Y0.5Bi0.5InO3/LaScO3 on LaScO3(001) was studied in a dielectric-dependent hybrid + spin-orbit coupling (remark: this method failed a lab check: barrier for electrons), where its conduction band offset of LaScO3 with respect to Y0.5Bi0.5InO3 equals 1.318 eV.

the interface of MgS0.6875Se0.0625Te0.25 with CdSe0.1875S0.8125, coherently strained to (001)-oriented InP was studied in HSE06 + spin-orbit coupling, where its conduction band offset of CdSe0.1875S0.8125 with respect to MgS0.6875Se0.0625Te0.25 equals -1.371 eV, its valence band offset of MgS0.6875Se0.0625Te0.25 with respect to CdSe0.1875S0.8125 equals 0.192 eV, its calculated energy gap of MgS0.6875Se0.0625Te0.25 equals 3.084 eV and its calculated energy gap of CdSe0.1875S0.8125 equals 1.905 eV.

the interface of Zn0.75Cd0.25S0.8125Te0.1875 with Al0.875Ga0.125As0.9375Sb0.0625, coherently strained to (110)-oriented GaAs was studied in HSE06 + spin-orbit coupling (remark: this method failed a lab check: barrier for electrons), where its conduction band offset of Al0.875Ga0.125As0.9375Sb0.0625 with respect to Zn0.75Cd0.25S0.8125Te0.1875 equals 0.373 eV.

Within HSE06 + spin-orbit coupling, the interface of GaP0.4375As0.5625 with Ga0.6875Al0.3125As, coherently strained to (110)-oriented GaAs is found to have a conduction band offset of Ga0.6875Al0.3125As with respect to GaP0.4375As0.5625 of 0.100 eV, a valence band offset of GaP0.4375As0.5625 with respect to Ga0.6875Al0.3125As of 0.028 eV, a calculated energy gap of GaP0.4375As0.5625 of 1.591 eV and a calculated energy gap of Ga0.6875Al0.3125As of 1.719 eV.

the interface of InP with In0.1875Al0.5625Ga0.25As, coherently strained to (001)-oriented InP was studied in HSE06 + spin-orbit coupling, where its conduction band offset of In0.1875Al0.5625Ga0.25As with respect to InP equals 0.364 eV, its valence band offset of InP with respect to In0.1875Al0.5625Ga0.25As equals -0.253 eV, its calculated energy gap of InP equals 1.384 eV and its calculated energy gap of In0.1875Al0.5625Ga0.25As equals 1.495 eV.

Within HSE06 + spin-orbit coupling, the interface of In0.75Ga0.25As0.1875P0.8125 with In0.6875Ga0.3125As0.375P0.625, coherently strained to (001)-oriented InP is found to have a conduction band offset of In0.6875Ga0.3125As0.375P0.625 with respect to In0.75Ga0.25As0.1875P0.8125 of -0.083 eV, a valence band offset of In0.75Ga0.25As0.1875P0.8125 with respect to In0.6875Ga0.3125As0.375P0.625 of -0.073 eV, a calculated energy gap of In0.75Ga0.25As0.1875P0.8125 of 1.193 eV and a calculated energy gap of In0.6875Ga0.3125As0.375P0.625 of 1.037 eV.

Within a dielectric-dependent hybrid + spin-orbit coupling, the interface of KTaO3 with BaGe0.5Zr0.5O3, coherently strained to (001)-oriented GdScO3 (remark: this method failed a lab check: barrier for electrons) is found to have a conduction band offset of BaGe0.5Zr0.5O3 with respect to KTaO3 of 2.321 eV.

the interface of GaP0.5As0.5 with Ga0.375Al0.625As, coherently strained to (001)-oriented GaAs was studied in HSE06 + spin-orbit coupling, where its conduction band offset of Ga0.375Al0.625As with respect to GaP0.5As0.5 equals 0.009 eV, its valence band offset of GaP0.5As0.5 with respect to Ga0.375Al0.625As equals 0.211 eV, its calculated energy gap of GaP0.5As0.5 equals 1.734 eV and its calculated energy gap of Ga0.375Al0.625As equals 1.955 eV.